DFT results

The reaction O-AlEt2* + N2O → O-AlEt(OEt)* + N2 (oxidant's insertion; following O-H* + AlEt3 → O-AlEt2* + C2H6; the grafted Al is bonded to one O and one OH of the surface) on (101) surface of α-cristobalite SiO2 with 4.9 Q³ silanols per nm² (1.63 nm² cell) was studied in RPBE//r2SCAN+rVV10 (remark: not checked against measurements), where its activation energy from the adsorbed state equals 1.49 eV, its transition state energy E_TS referenced to the non-interacting reactants equals 1.64 eV, its activation barrier for the reverse reaction, starting from the adsorbed products equals 5.02 eV and its largest energy rise from any state to any later state along the reaction coordinate, including product desorption equals 1.64 eV.